Simulation summary

rev-vdW-DF2//r2SCAN+rVV10 predicts that HfCl4 adsorbed on a full inhibitor layer of trichloro(propyl)silane (bound by Si(nPr)Cl3 → SiC3H7Cl2* + Cl*; 2.0 per nm²), less one molecule per cell, on clean Cu(111) (simulation cell cross-section 1.48 nm²) (remark: not checked against measurements) has an adsorption energy of the intact molecule, negative when bound of -1.10 eV.
r2SCAN+rVV10 predicts that bis(ethylcyclopentadienyl)ruthenium adsorbed on a full inhibitor layer of aniline (bound by aniline → C6H6N* + ½ H2; 1.9 per nm²), less one molecule per cell, on clean Ru(0001) (simulation cell cross-section 1.57 nm²) (remark: not checked against measurements) has an adsorption energy of the intact molecule, negative when bound of -1.99 eV.
rev-vdW-DF2//r2SCAN+rVV10 gives Mo(CO)6 adsorbed on a full inhibitor layer of butylamine (bound by BuNH2 → C4H10N* + ½ H2; 6.1 per nm²) on bare W(110) (1.48 nm² cell) (remark: not checked against measurements) an adsorption energy of the intact molecule, negative when bound of -0.27 eV.
HSE06-D3(BJ)//r2SCAN+rVV10 gives HfCl4 adsorbed on a full inhibitor layer of methanesulfonic acid (bound by MeSO3H + NH2* → CH3SO3* + NH3; 3.4 per nm²), less one molecule per cell, on a-Si3N4 with 4.3 NH2/nm² and 4.3 NH/nm² (simulation cell cross-section 1.16 nm²) (remark: not checked against measurements; a better pose may have been missed; one patch of a glass that a learned potential made; the slab has a lower form) an adsorption energy of the intact molecule, negative when bound of -1.34 eV.
rev-vdW-DF2//r2SCAN+rVV10 gives H2O adsorbed on a full inhibitor layer of butylphosphonic acid (bound by BuPO3H2 + OH* → PC4H10O3* + H2O; 3.4 per nm²) on amorphous SiO2 with 4.1 OH per 100 Å² of surface (simulation cell cross-section 1.45 nm²) (remark: r2SCAN+rVV10 missed its lab check on layers' densities and losses; one patch of a glass that a learned potential made; the slab has a lower form) an adsorption energy of the intact molecule, negative when bound of -0.85 eV.
HSE06-D3(BJ)//r2SCAN+rVV10 predicts that Mo(C6H6)2 adsorbed on amorphous HfO2 with 6.7 OH per nm² (1.19 nm² cell) (remark: not checked against measurements; a structure isn't fully relaxed; one patch of a glass that a learned potential made) has an adsorption energy of the intact molecule, negative when bound of -1.38 eV.
r2SCAN+rVV10 gives Si2H6 adsorbed on clean p(2×2)-reconstructed Si(100) surface with asymmetric dimers (simulation cell cross-section 1.18 nm²) an adsorption energy of the intact molecule, negative when bound of -0.63 eV.
rev-vdW-DF2//r2SCAN+rVV10 gives Mo(CO)6 adsorbed on a full inhibitor layer of methanesulfonic acid (bound by MeSO3H + OH* → CH3SO3* + H2O; 3.6 per nm²) on amorphous Al2O3 with 7.2 OH per 100 Å² of surface (simulation cell cross-section 1.11 nm²) (remark: not checked against measurements; one patch of a glass that a learned potential made; the slab has a lower form) an adsorption energy of the intact molecule, negative when bound of -0.32 eV.